Computed values

Task: estimate the r2SCAN+U result for Sr3Mn4O12 [P-3m1].
Answer: net spin moment 0.1 μB per atom

Task: estimate the r²SCAN result for MoCo2Ge3 [Pmc21].
Answer: net spin moment 0.0 μB per atom

Task: estimate the r²SCAN result for the Mn-Rh-Al compound Mn3RhAl4 [P2/m].
Answer: net spin moment 0.0 μB per atom

Task: estimate the r2SCAN+U result for strontium iron titanium oxide (Sr2FeTiO6) [P4/mmm].
Answer: net spin moment 0.4 μB per atom

Task: estimate the r2SCAN+rVV10 result for tin vanadium telluride (SnV4Te8) [F-43m].
Answer: net spin moment 0.6 μB per atom

Q: What does r2SCAN+rVV10 give for CsCe2CuSeS3 [Cmcm]?
A: The net spin moment is 0.0 μB per atom.

Task: estimate the r²SCAN result for calcium iron nitride (Ca6FeN5) [P63/mcm].
Answer: net spin moment 0.0 μB per atom

Task: estimate the r2SCAN+rVV10 result for potassium manganese plutonium selenide (K3MnPu2Se6) [C2/m].
Answer: net spin moment 1.2 μB per atom

Q: What does r2SCAN+U give for KVO(PO4) [P212121]?
A: The net spin moment is 0.1 μB per atom.

Task: estimate the r2SCAN+rVV10 result for Tl3UNp3S8 [R-3m].
Answer: net spin moment 0.9 μB per atom

Task: estimate the r2SCAN+U+rVV10 result for Cs2CdVBr6 [Fm-3m].
Answer: net spin moment 0.0 μB per atom

Task: estimate the r²SCAN result for the Fe-Ni-Ir compound Fe2NiIr [Pmmm].
Answer: net spin moment 0.0 μB per atom

Task: estimate the r²SCAN result for the La-Ir-Sn compound La5Ir2Sn [I4/mcm].
Answer: net spin moment 0.1 μB per atom

Task: estimate the r²SCAN result for magnesium rhenium nitride (Mg3ReN4) [Pmn21].
Answer: net spin moment 0.1 μB per atom

Task: estimate the r2SCAN+U result for La3CeO6 [R-3].
Answer: net spin moment 0.1 μB per atom

Q: What does r²SCAN give for Ca5Cu [Pmma]?
A: The net spin moment is 0.1 μB per atom.

Q: What does r2SCAN+rVV10 give for Cs3CuCl5 [Ibam]?
A: The net spin moment is 0.1 μB per atom.

Task: estimate the r2SCAN+U result for Ni6OF11 [P1].
Answer: net spin moment 0.0 μB per atom

Task: estimate the r²SCAN result for the La-Mn-Ga compound LaMnGa4 [Cmcm].
Answer: net spin moment 0.0 μB per atom

Task: estimate the r2SCAN+U result for Fe4OF6 [P42/nmc].
Answer: net spin moment 0.0 μB per atom

Q: What does r2SCAN+U give for silver manganese oxide (AgMnO2) [Cmcm]?
A: The net spin moment is 0.0 μB per atom.

Task: estimate the r²SCAN result for the Zr-Fe-Co compound Zr2FeCo3 [P63/mmc].
Answer: net spin moment 0.0 μB per atom

Task: estimate the r2SCAN+rVV10 result for Ni3P2S8 [P-3m1].
Answer: net spin moment 0.0 μB per atom

Task: estimate the r2SCAN+rVV10 result for Ba4SbP2 [I-42d].
Answer: net spin moment 0.1 μB per atom

Task: estimate the r²SCAN result for Hf3MnCo2 [P4/mmm].
Answer: net spin moment 0.2 μB per atom

Task: estimate the r²SCAN result for Y2FeCoSi2 [P-4m2].
Answer: net spin moment 0.1 μB per atom

Q: What does r²SCAN give for the Ti-V-Fe compound Ti2V3Fe [R-3m]?
A: The net spin moment is 0.0 μB per atom.

Q: What does r²SCAN give for the Ta-W-Co compound Ta2WCo9 [P4/mmm]?
A: The net spin moment is 0.4 μB per atom.

Q: What does r2SCAN+rVV10 give for manganese aluminum telluride (MnAl2Te4) [Pnma]?
A: The net spin moment is 0.0 μB per atom.

Task: estimate the r2SCAN+rVV10 result for WOTe7Cl5 [Pcca].
Answer: net spin moment 0.0 μB per atom

Q: What does r2SCAN+rVV10 give for Sr6Ge2ON [Fm-3m]?
A: The net spin moment is 0.0 μB per atom.

Task: estimate the r2SCAN+rVV10 result for CoCd4Po5 [I-4].
Answer: net spin moment 0.0 μB per atom